Calculated properties

## the reaction HCOOH* → HCOO* + H* on Ru(0001) precovered with 11.8 F per nm², 1.02 nm² cell
rev-vdW-DF2 results
O–H distance in the transition state, breaking bond: 1.37 Å
magnitude of the imaginary vibrational wavenumber at the saddle point, slab kept rigid: 955 cm⁻¹
transition-state net Bader charge of the adsorbate: -0.15 e
ZPE correction to the forward barrier: -0.18 eV

## CH3CH2OH* → CH3CH2O* + H* on acac-precovered Ir(111) (3.1 acac/nm²), 1.61 nm² cell, acac: acetylacetonate
rev-vdW-DF2 results
remark: the layer has a lower arrangement that the search missed; the layer rearranges into a lower form than its reference; the search may have missed a lower arrangement of the layer
O–H distance in the transition state, breaking bond: 1.37 Å
magnitude of the imaginary vibrational wavenumber at the saddle point, slab kept rigid: 1091 cm⁻¹
transition-state net Bader charge of the adsorbate: -0.24 e
ZPE correction to the forward barrier: -0.23 eV